Calculated properties

Formula; Space group; System; Theory; Remark; Result; experiment
molybdenum tin telluride Mo3SnTe8; Pmm2, no. 25; -; rev-vdW-DF2; -; calculated band-gap energy 0.00 eV; -
HfNiSi4; R-3m; -; SCAN; -; density of states within about 0.2 eV of the Fermi energy 0.304 states/eV per atom; -
FePd (iron palladium); Pm-3m, no. 221; -; PET-OMat-S (machine-learned potential); "not the ground state; without LO-TO splitting"; highest optical phonon frequency at Γ 179 cm-1; -
intermetallic Mn5Sn3; P6_3/mcm, no. 193; -; DFT (PBE); -; mean atomic volume 16.9 Å³ per atom; -
yttrium bismuth aluminum oxide Y2BiAlO6; Fm-3m, no. 225; at 20 GPa; r2SCAN+rVV10; -; density of states within about 0.2 eV of the Fermi energy 0.120 states/eV per atom; -
MoReS2Te2; P3m1, no. 156; -; PET-OMAD-S (machine-learned potential); doubtful: it includes the strain energy of another functional's geometry; ΔEf -0.30 eV atom⁻¹; -
intermetallic RuRh3Co2; C2/m, no. 12; +1.2% biaxial strain in the (001) plane; SevenNet-l3i5 (machine-learned potential); -; "strain energy per atom 4.921 meV per atom; avg. in-plane stress (+ = tension) 4.804 GPa"; -
perovskite SrVO3; -; spins ferromagnetic; r2SCAN meta-GGA; doubtful; ΔEf -3.06 eV atom⁻¹; -
barium tin titanium oxide BaSnTi2O6; Amm2, no. 38; -; DFT (PBE); -; calculated smallest direct gap 2.534 eV; -
SnGeSi2O8; P321, no. 150; P321 order with 0% unlike pairs; PBEsol+D3; doubtful: it includes the strain energy of another functional's geometry; ΔEf -1.95 eV atom⁻¹; -
barium calcium zirconium oxide BaCaZr2O6; Cmmm, no. 65; -; DFT (PBE); without LO-TO splitting; highest optical phonon frequency at Γ 737 cm-1; -
cesium chromium oxide Cs4CrO4; C2/c, no. 15; -; PBE+U; -; magnetic moment per atom 0.22 Bohr magnetons per atom; -
Pb3SSe2; P-3m1; -; TASK; -; calculated band-gap energy 1.21 eV; -
GeSnO4; P2_1, no. 4; -; PBE0; -; calculated band-gap energy 4.77 eV; -
tantalum vanadium sulfide TaVS5; I4mm, no. 107; at 4 GPa; PET-OMAD-S (machine-learned potential); -; mean atomic volume 27.9 Å³ per atom; -
BaCd2CTe; P3m1, no. 156; -; vdW-DF-C09; doubtful: the gap is so narrow that the bands may be crossed or inverted; calculated smallest direct gap 0.118 eV; -
K2Bi4S7; C2/c; -; WC; -; effective mass of electrons 0.96 mₑ; -
GeSb2Se4; I-4m2, no. 119; -; r2SCAN meta-GGA; -; calculated band-gap energy 0.00 eV; -
tungsten titanium oxide WTi3O8; Cmmm, no. 65; -; HSEsol; -; magnetic moment per atom 0.17 Bohr magnetons per atom; -
sodium niobium oxide Na3NbO8; I-42m, no. 121; -; r2SCAN meta-GGA; -; mean atomic volume 12.2 Å³ per atom; -
ScPb2TaO6; Amm2; -; DFT (PBEsol); -; static dielectric constant 52.4; PbSc0.5Ta0.5O3 (alloy): static permittivity = 2000 (ceramic, 313 K, at 1 kHz, under 4 V/um bias)
InAlN2; R-3m; -; DFT-LDA; -; calculated band-gap energy 1.85 eV; Al0.5In0.5N (alloy, wurtzite, P63mc): optical gap = 2.56 eV (film, sputtered on sapphire, degenerate n-type 10^20-10^21 cm-3, Burstein-Moss shifted)
In2Ga2AlSb5; Imm2; -3% biaxial strain in the (001) plane; DFT (PBE); -; avg. in-plane stress (+ = tension) -2.227 GPa; -
lithium carbide LiC; Immm, no. 71; +4.5% biaxial strain in the (001) plane; PBE+D3(BJ); -; "strain energy per atom 17.93 meV per atom; avg. in-plane stress (+ = tension) 5.251 GPa"; -